Calculated properties

formula  space group  case  functional  remark  result
a 6-atom Ir cluster on α-cristobalite SiO2(101) with 4.9 F per nm²  -  lowest form found, unreacted with the surface  rev-vdW-DF2  the same calculation in r2SCAN+rVV10 missed its lab check; rests on an intact structure that is metastable against reacting with the surface  energy per metal atom referenced to the bulk phase of the metal 3.35 eV; E_b/n relative to isolated gas-phase atoms (positive = bound) 4.36 eV; fragmentation energy, N → 4 + 2 atoms, both fragments adsorbed 5.10 eV; fragmentation energy, N → 3 + 3 atoms, both fragments adsorbed 5.86 eV
an adlayer of BH on Ir(111)  -  1.03 nm² cell  rev-vdW-DF2  -  adsorbate formation energy averaged over the layer, 15.5 nm⁻², with chemical potentials set by BH3(g) and H2(g) -2.08 eV; adsorbate formation energy averaged over the layer, 17.4 nm⁻², with chemical potentials set by BH3(g) and H2(g) -1.85 eV; adsorbate formation energy averaged over the layer, 21.3 nm⁻², with chemical potentials set by BH3(g) and H2(g) -1.52 eV; adsorbate formation energy averaged over the layer, 23.3 nm⁻², with chemical potentials set by BH3(g) and H2(g) -1.35 eV
β-Si3N4(0001) substrate with reactive-site densities of 6.0 NH2/nm² and 6.0 NH/nm²  -  reaction N-SiH3* + NH3 → N-SiH2(NH2)* + H2 (co-reactant's ligand exchange; following N-H* + SiH3(NiPr2) → N-SiH3* + HNiPr2; the grafted Si is bonded to one NH of the surface), slab model with a 1.50 nm² lateral cell  RPBE//r2SCAN+rVV10  not checked against measurements  adsorption energy before reaction, E(adsorbed) − E(separated) 0.02 eV; overall reaction energy, from separated reactants to separated products -0.21 eV; product-complex energy relative to the separated reactants (products adsorbed, not yet desorbed) -0.19 eV; ΔE_des of the gaseous product -0.02 eV
amorphous In2O3  -  In atom (neighbours O at 2.12, 2.13, 2.17, 2.19, 2.20 and 2.36 Å; nearest metal In at 3.22 Å; 3.09 Å from the defect) at interstitial H (charge +1; as a hydroxyl; nearest metals In at 2.5 Å, In at 2.6 Å, In at 2.9 Å, In at 3.1 Å and In at 3.3 Å)  DFT (r2SCAN)  not checked against measurements; a learned potential made the glass; the structure isn't a minimum in HSE06; without the cell's charged background, about 0.2 eV higher per unit of positive charge; with the core hole its sign may differ  In 1s XPS binding energy shift (initial-state approximation) referenced to the mean of all In sites in the defect-free film 0.34 eV; ΔE_B(In 1s, initial state) with respect to the same site in the defect-free cell 0.61 eV
pair of neutral Kr and Sn atoms in vacuum  -  lowest electronic state found, relative to the separated-atom limit  scalar-relativistic CCSD(T)  not checked against measurements  interaction energy at a separation of 1.5 Å 33.23 eV; interaction energy at a separation of 1.6 Å 23.22 eV; interaction energy at a separation of 1.8 Å 11.34 eV; interaction energy at a separation of 2 Å 5.537 eV; interaction energy at a separation of 2.2 Å 2.677 eV; interaction energy at a separation of 2.4 Å 1.258 eV
amorphous indium gallium oxide with an atomic In:Ga ratio of 1:5  -  Ga atom (bonded to 5 O; 3.76 Å from the defect) at interstitial H (charge -1; as H on metal; nearest metals Ga at 1.6 Å, Ga at 2.6 Å, Ga at 3.1 Å, Ga at 3.2 Å and Ga at 3.3 Å)  DFT (r2SCAN)  such values missed their lab check; a learned potential made the glass; usually not the lowest form at this charge  ⁷¹Ga quadrupolar coupling constant C_Q 18.2 MHz; quadrupolar asymmetry parameter η_Q 0.80
reaction Co(Me-amd)2(g) → Co(s) + 2 CH3NCNCH3(g) + C2H4(g) + H2(g)  -  Me-amd: N,N'-dimethylacetamidinate  ωB97M-V with measured sublimation enthalpies  this method missed its lab check  change in enthalpy on reaction, ΔH, at 298 K 2.41 eV
clean Mo(110) surface  -  reaction EtOH → OEt* + H* (by O-H scission; EtOH = ethanol), at a gas pressure of 10 Pa, in a 1.12 nm² simulation cell  transition-state theory on r2SCAN+rVV10  this method missed its lab check on sticking probabilities  Arrhenius activation energy for reaction from the adsorbed state (250 °C) 0.10 eV; log10 A (s⁻¹), reaction from the adsorbed state, 250 °C 13.0; log10 of the rate constant from the adsorbed state in s⁻¹ at 250 °C 12.0; log10(k_−1/s⁻¹) for the reverse step at 250 °C -4.7; log10 of the fraction of impinging molecules that react at 250 °C 0.0
α-Al2O3  -  point defect W_Al, net charge +3 e  r2SCAN + T-matrix  not checked against measurements; the defect's scattering is probably a little low; a weak resonance can come from the cell's size  frequency of resonant phonon scattering 3.4 THz
hcp Ru(0001) with one adsorbed C atom per cell  -  101 Å² surface cell  DFT (r2SCAN)  not checked against measurements  fraction of reflected electrons with conserved in-plane wavevector 0.64; proportion of electrons scattered into another band on reflection 0.29
pair of neutral Ne and In atoms in vacuum  -  lowest electronic state found, relative to the separated-atom limit  scalar-relativistic CCSD(T)  not checked against measurements  interaction energy at a separation of 0.5 Å 974.6 eV; interaction energy at a separation of 0.6 Å 551.0 eV; interaction energy at a separation of 0.7 Å 330.3 eV; interaction energy at a separation of 0.8 Å 208.5 eV; interaction energy at a separation of 0.9 Å 136.4 eV; interaction energy at a separation of 1 Å 88.88 eV
N vacancy near the interface of pseudomorphic Al0.25Ga0.75N on GaN(0001)  -  GaN side of interface 2, the N-face (000-1) of GaN facing Al0.25Ga0.75N, 6.2 Å in, 4 Ga neighbours  hybrid DFT (HSE06)  one site in one model; this method missed its lab check  ΔQ (+3/+1) 7.5 amu^½ Å
amorphous In-Ga-Zn oxide (In:Ga:Zn = 3:1:2)  -  O atom (bonded to 2 In and 2 Zn; 3.59 Å from the defect) at an O vacancy (charge +2; the missing O was bonded to 2 In and 2 Zn; nearest metals Zn at 2.1 Å, In at 2.4 Å, In at 2.5 Å, Zn at 2.5 Å and In at 3.2 Å)  DFT (r2SCAN)  not checked against measurements; a learned potential made the glass; without the cell's charged background, about 0.2 eV higher per unit of positive charge; with the core hole its sign may differ  O 1s XPS binding energy shift (initial-state approximation) referenced to the mean of all O sites in the defect-free film 0.34 eV; ΔE_B(O 1s, initial state) with respect to the same site in the defect-free cell -0.17 eV
CH2NH adsorbed on the Ni/Si-terminated NiSi(111) surface  -  -  optB88-vdW//rev-vdW-DF2  the same calculation in rev-vdW-DF2 missed its lab check  E_ads (negative if bound) -2.39 eV; reaction energy to form it from the gases CH4, NH3 and H2 -0.05 eV
a-Si:H supercell of composition H12Si108 (hydrogen atomic fraction 10%)  -  reaction Si-Si + H2 → Si-H + H-Si of one molecule with one Si-Si bond, at one representative 2.36 Å bond, attacked Si coordinated to 4 Si, leaving Si coordinated to 4 Si at 88°, 102° and 111° to that bond  r2SCAN+rVV10  a learned potential made the glass; some cells of the glass have a lower form  zero-point shift in the energy of the molecular precursor state at the bond (free gas and empty glass as reference) 0.09 eV
am-InGaZnO4  -  Zn atom (neighbours O at 1.85, 1.89 and 1.93 Å; nearest metal Ga at 3.00 Å; 3.32 Å from the defect) at an O vacancy (charge +2; the missing O was bonded to 1 Ga and 2 Zn; nearest metals Zn at 1.9 Å, Ga at 2.1 Å, Zn at 2.6 Å, Zn at 2.8 Å and Zn at 3.3 Å)  LAK ΔSCF on r2SCAN geometries  not checked against measurements; a learned potential made the glass; without the cell's charged background, about 0.2 eV higher per unit of positive charge  Zn 2p core-level binding energy shift relative to the Zn average in the defect-free film 0.31 eV
pair of neutral As and La atoms in vacuum  -  lowest state identified, spin-unrestricted SCF  scalar-relativistic r2SCAN  -  ⟨S**2⟩ at r = 2.2 Å 0.00
palladium silicide Pd2Si  P-62m, #189  freestanding 0.56 nm (10-10) film, 7 atomic layers thick, Pd surface and Si subsurface layers 0.34 Å apart on each side before relaxation, [0001] transport at 300 K, resolved by projection onto atom-centered spheres  DFT (r2SCAN)  -  fraction of the ballistic conductance carried by layer 1 from the top (Pd) 16.1 %; fraction of the ballistic conductance carried by layer 2 from the top (Si) 7.1 %; fraction of the ballistic conductance carried by layer 3 from the top (Pd) 13.6 %; G_layer/G_total (ballistic, layer 4 from the top, Pd/Si) 26.5 %
bimolecular surface reaction of Al(CH3)2 and WCl5 adsorbates to Al(CH3)2Cl and WCl4 adsorbates on the (110) face of tungsten  -  -  optB88-vdW//rev-vdW-DF2  the same calculation in rev-vdW-DF2 missed its lab check; close to its periodic image, so may depend on the cell's size; only an estimate, as no saddle converged; further bonds break past the saddle  activation barrier with respect to the separately adsorbed reactants 0.08 eV
substitutional defect Ta_Mo in an unsupported 2H-MoTe2 sheet one monolayer thick  -  -  r2SCAN+rVV10 + spin-orbit coupling  depends on the cell's size; such values missed their lab check  (0/+1) defect level above the top of the valence band -0.22 eV; (0/+1) defect level below the bottom of the conduction band 1.25 eV; (+1/0) charge transition level relative to the vacuum level -5.16 eV
gaseous RhO(acac)  -  acac: acetylacetonate  r2SCAN-D4//ωB97X-D3(BJ)  the singlet is spin-contaminated, so the true gap may be twice this  E_S − E_T 22.5 kJ/mol
polar orthorhombic (Pca21) ZrO2 with Si on 12.5% of the cation sites, with the dopants filling adjacent cation planes in turn, normal to the polar phase's a axis  -  stress-free, Zr28Si4O64 cell  r2SCAN+rVV10  -  average Bader charge of Si 3.30 e; average Bader charge of Zr 2.69 e; average Bader charge of O -1.38 e
sphalerite ZnTe  -  point defect P_Zn  hybrid DFT (HSE06)  spin-orbit coupling matters here, and is left out; a charge may not be stable  (-2/-1) defect level above the top of the valence band 1.85 eV; (-2/-1) defect level below the bottom of the conduction band 0.47 eV; (-3/-2) defect level above the top of the valence band 1.96 eV; (-3/-2) defect level below the bottom of the conduction band 0.36 eV
4H-SiC  P63mc  P on C's site next to interstitial N, in its lowest form at each charge  DD-r2SCAN  not checked against measurements  lowest eigenvalue of the elastic dipole tensor in charge state 0 (positive for lattice expansion) 20.8 eV; intermediate principal elastic dipole component, charge 0 (sign convention: positive = expansive) 25.8 eV; elastic dipole tensor, max. principal value (q = 0, > 0 for expansion) 48.3 eV
benzene adsorbed on bare C54-TiSi2(001)  -  intact molecule, surface coverage 0.64 nm^-2  r2SCAN+rVV10  the thin slab distorts; the surface is metastable, as it has a lower form  net Bader charge of the adsorbate -0.05 e; ΔΦ -0.31 eV
dissociative electron attachment to gas-phase AsH(NH2) forming NH2⁻ and AsH  -  -  PBE0-D3(BJ)//ωB97X-D3(BJ)  not checked against measurements  thermochemical threshold at 0 K 2.20 eV
wurtzite GaN  P63mc  Sb on N's site, in its lowest form at each charge  hybrid DFT (HSE06)  the spin is unsure; not checked against measurements  V_rel (q = +2, E_F = VBM) 23.5 Å^3; ΔV_rel (q = +2, E_F = E_C) 35.7 Å^3; biaxial strain coefficient of the formation energy ((001) plane, tensile strain positive) in charge state +2, Fermi energy at the valence-band maximum -400 meV/%; strain sensitivity of the charged-state formation energy at the VBM, q = +2, uniaxial tensile stress along [100], signed per unit tensile strain -136 meV/%
V_O in a-In-Ga-Zn-O (In:Ga:Zn = 10:1:1)  -  -  DD-PBE0  a learned potential made the glass; not checked against measurements  std. dev. over samples of the long-range hopping barrier from the deepest site, charge +2 0.09 eV
Cu adatom on Cu(110)  -  -  transition-state theory on PBEsol with r2SCAN+rVV10's prefactor  the same calculation in r2SCAN+rVV10 missed its lab check on barriers  jump rate per path in the next-easiest direction after the easiest at 25 °C 6.9e-11 s⁻¹; jump rate per path in the next-easiest direction after the easiest at 100 °C 2.5e-06 s⁻¹; jump rate per path in the next-easiest direction after the easiest at 250 °C 0.41 s⁻¹; jump rate per path in the next-easiest direction after the easiest at 400 °C 320 s⁻¹
hydroxylated m-HfO2(001) at a bridging OH coverage of 7.6 nm⁻²  -  surface Hf atom (bonded to 6 O, and to Cl of the adsorbate; 1.1 Å below the adsorbate-free surface's top heavy atom) beside reacted SiMe3Cl (split into C3H9Si (on O) and Cl (on Hf)), coverage 0.95 × 10¹⁴ cm⁻²  r2SCAN on r2SCAN+rVV10 geometries  other products may be lower  Bader effective charge of hafnium in the ground state 2.63 e; QTAIM charge of Hf in the presence of the core hole, including the hole's charge 2.76 e
diamond cubic Si  Fd-3m  C on Si's site next to interstitial F, charge +1, C1 but nearly Cs symmetry, local vibrational mode: the 2nd highest of 4  DFT (r2SCAN)  -  wave number within the harmonic approximation 618 1/cm; harmonic wavenumber for a supercell of 64 lattice sites with single-k-point sampling 617 1/cm; harmonic vibrational wavenumber after ¹²C → ¹³C isotopic substitution of the defect's C 601 1/cm; harmonic wavenumber for ²⁸Si → ³⁰Si substitution at a site 2.00 Å from the C atom of the defect 616 1/cm
hydroxyl-terminated wurtzite ZnO(0001) with bridging OH at a surface density of 5.6 nm⁻²  -  surface Zn atom (bonded to 3 O, and to O of the adsorbate; 1.2 Å below the adsorbate-free surface's top heavy atom) beside the adsorbed product of the step O-ZnEt* + H2O → O-Zn(OH)* + C2H6 (earlier: ZnEt2 binds at O-H and loses Et as C2H6), coverage 0.92 × 10¹⁴ cm⁻²  r2SCAN ΔSCF on r2SCAN+rVV10 geometries  its lab check passed, but had no case like this; the slab has an unscreened polarization field; the product may have lower forms  final-state (screening) contribution to the Zn 2p3/2 binding energy shift from the substrate line 0.31 eV